Computed values

When InVO2 in C2/m is calculated with r2SCAN+U, the shear modulus is 65 GPa and the Young's modulus is 169 GPa.
When ZnNi4O5 in C2/m is calculated with r2SCAN+U, the bulk modulus is 209 GPa.
When LuPd2Cu in Pnma is calculated with r2SCAN, the bulk modulus is 135 GPa.
We ran HSE06 on Rb2ZrO(P2O7) in Pnma and found that its computed least direct gap is 6.63 eV.
When AgBi5Nb4O18 in Cm is calculated with G0W0 from r2SCAN, the computed band gap by G0W0 is 3.60 eV.
When BiSe2 in C2/m is calculated with r2SCAN, the distance from the electrons' edge to the other spin's is 0.00 eV, the electrons' distance to the next band at their edge is 0.56 eV, the holes' least distance to the next band, among the states near their edge is 0.14 eV, the hole mass in the lightest direction is 0.19 mₑ, the hole mass in the heaviest direction is 2.36 mₑ and the distance from the holes' edge to the other spin's is 0.00 eV.
We ran r2SCAN, against HSE06's band edges on the point defect Li_Al in CuZn2AlTe4 in I-42m and found that its defect's acceptor level, above the valence-band top is 0.11 eV and its defect's deepest level, from the nearer band edge is 0.40 eV.
When Y5Sb3 in P63/mcm is calculated with r2SCAN+rVV10, the bulk modulus is 72 GPa.
We ran QSGW with the vertex on BaAgTeF in P4/nmm and found that its band gap by QSGW with the vertex is 3.08 eV and its least direct gap by QSGW with the vertex is 3.08 eV.
We ran the study of a defect (r2SCAN, against HSE06's band edges) on the point defect Zn_i in monoclinic copper germanium sulfide and found that its defect's formation energy in mid-gap, under the growth that favours it is 2.45 eV and its interstitial's formation energy in mid-gap, from its element is 1.08 eV.
When the neutral point defect V_O in spinel zinc gallate in Fd-3m is calculated with HSE06, the change of the net moment by a vacancy is 0.00 μB.
We ran r2SCAN on the (0001) face of La3BeInS7 in P63 (remark: may be polar) and found that its surface energy is 0.6 J/m².
We ran the study of a defect in HSE06 (with r2SCAN's lattice and size correction) on Sr on Ca's site in Ca3MoO6 in R-3 and found that its defect's donor level by HSE06, below the conduction-band bottom is 3.27 eV and its defect's deepest level by HSE06, from the nearer band edge is 0.84 eV.
When Ba5Nb2O9(O2) in C2/c is calculated with r2SCAN+rVV10, the net magnetic moment is 0.0 μB per atom.
When LaMg2ZnP3 in P63/mmc is calculated with r2SCAN, the formation energy is -1.0 eV per atom.
We ran r2SCAN on Nd2MgIr2 in Immm and found that its formation energy is -0.7 eV per atom.